DFT results

K2CdSiO4 (I-4, tetragonal) / DD-r²SCANH with spin-orbit coupling / calculated band gap 6.4 eV
H2N–Si–O–Si–CN dimer under +0.5% strain / PBE / strain and crowding energy 0.16 eV per dimer / ionisation energy 6.30 eV
BaZnSbF (P4/nmm, tetragonal) / r²SCAN+rVV10 / density 6.02 g/cm³ / energy above competing phases -27 meV/atom / cohesive energy 3.93 eV/atom
Li2ZrCl6(0001) (R-3, rhombohedral) / band alignment in G0W0 (on r²SCAN's bands) / ionisation energy by G0W0 9.94 eV / electron affinity by G0W0 at the most stable face 3.63 eV
NaInO2 (I41/amd, tetragonal) / r2SCAN / density 5.84 g/cm³ / energy above competing phases 58 meV/atom / cohesive energy 4.11 eV/atom
InOF (Pbcm, orthorhombic) / r²SCAN+rVV10 / magnetic moment 0.0 μB per atom
CuAlS2 (Cm, monoclinic) / HSE06+D3 / magnetic moment 0.0 μB per atom
Ga2TeSe (P-3m1, trigonal) / vdW-DF-cx / density 5.27 g/cm³ / energy above competing phases 30 meV/atom
LaIrGe3(100) (I4mm, tetragonal) / r²SCAN+rVV10 / surface energy 1.3 J/m²
Tm3Cu4Ge4 (Immm), (121) surface / r2SCAN / adsorption energy of whole NH3 in r2SCAN -1.27 eV
Sb in Ag at 285 °C and +0.6 GPa / LDA (remark: positive pressure is hydrostatic tension) / solute-vacancy binding energy 0.386 eV / exchange barrier 0.534 eV / solute's relaxation volume 7.70 Å³ / log10 of the solute's D in cm²/s -15.97
HgThV2O8 (I-4m2), (100) surface / r²SCAN+rVV10 / semilocal electron affinity 4.78 eV / semilocal ionisation energy 7.83 eV